Computed values

According to r²SCAN, the point defect Mn(Si) in FeSi2 (iron silicide) (space group P4/mmm) (1 out of 16) has a substitution energy of 0.30 eV.
According to vdW-DF-cx, the point defect Te(Se) in Y2PdSe (yttrium palladium selenide) (space group R-3m) (1 out of 7) (remark: doubtful: it includes the strain energy of another functional's geometry) has a substitution energy of 0.92 eV.
At the PET-OMat-S (machine-learned potential) level, Al substituting for Ge in Zr2TiGeO8 (space group P2) (1 in 4) shows a substitution energy of -2.64 eV.
At the r²SCAN level, the point defect Ag(Cd) in MgCdZn2S4 (magnesium cadmium zinc sulfide) (space group P3m1) (1 out of 4) shows a substitution energy of 2.02 eV.
According to r²SCAN, the point defect Pd(Ni) in awaruite (Ni3Fe) (1 out of 24) has a substitution energy of 0.25 eV.
At the MACE-MPA-0 (machine-learned potential) level, the point defect P(S) (site 2 of 3) in Pb8S7Se (space group Cmmm) (1 out of 14) shows a substitution energy of 1.65 eV.
According to HSE06, the point defect Zr(Ta) (site 3 of 3) in Ta-W compound Ta5W3 (space group P4/mmm) (1 out of 20) has a substitution energy of 0.91 eV.
According to PBEsol, Zn substituting for Bi in Y2BiO2 (space group I4/mmm) (1 in 5) has a substitution energy of 1.67 eV.
At the r2SCAN+SOC level, the point defect In(Si) (site 4 of 4) in Sn4Si4CGe7 (space group P1) (1 out of 8) shows a substitution energy of 0.30 eV.
According to r2SCAN+rVV10, the point defect O(F) in TlMnAlF6 (thallium manganese aluminum fluoride) (space group P312) (1 out of 18) has a substitution energy of 1.99 eV.
According to PBEsol, the point defect O(N) in Fe7GaN2 (iron gallium nitride) (space group Fm-3m) (1 out of 8) has a substitution energy of -0.13 eV.
At the r2SCAN+D3(BJ) level, La substituting for Ba in BaAgBi (space group P63/mmc) (1 in 8) (remark: doubtful: it includes the strain energy of another functional's geometry) shows a substitution energy of 0.63 eV.